According to DFT (r2SCAN), YNi4In in Cmmm has a L* (CIELAB colour) of 82, a colour parameter a* of 1, a b* of 6 and a chroma C* of 6.
At the DFT (r2SCAN) level, BaMg2PdAl in P4/mmm shows a L* (CIELAB colour) of 76, a colour parameter a* of -2, a b* of -5 and a chroma C* of 5.
According to DFT (r2SCAN), the calcium scandium platinum germanide Ca2ScPt3Ge4 in P-4m2 has a L* (CIELAB colour) of 77, a colour parameter a* of -3, a b* of 2 and a chroma C* of 3.
According to DFT (r2SCAN), Ba3Ag2In in Cmmm has a L* (CIELAB colour) of 68, a colour parameter a* of 5, a b* of -11 and a chroma C* of 12.